r2SCAN molecular dynamics run on rearranged form of amorphous SiO2 with OH, then modified (added HCl: 1.4 per nm²), recoil ejection of H2O from the surface, kick along the outward normal to the group H2O as a whole, which has no covalent bonds to the surface and whose O lies 2.30 Å below the highest atom, 1.45 nm² cell at 0 K, one trajectory after a recoil of 1.096 eV (remark: may be off, as the trajectory didn't conserve energy well; a learned potential made the glass) finished: pull-back force on H₂O at 128.91 fs = 0.12 eV/Å, pull-back force on H₂O at 155.91 fs = 0.08 eV/Å